We ran rev-vdW-DF2 on CH3CHCHN(CH3)CH3 on the (101) face of Al/Cu-terminated θ-CuAl2 and found that its shortest interfacial N–Al bond, adsorbate N to surface Al is 2.22 Å, its longest intra-adsorbate C-C bond length is 1.49 Å and its longest intra-adsorbate C-N bond length is 1.49 Å.
When N2H4 adsorbed on the bare (111) facet of Al (associative (non-dissociative) adsorption at 0.91 nm⁻²) is calculated with vdW-DF2, the closest bonding distance of adsorbate N to surface Al is 2.16 Å.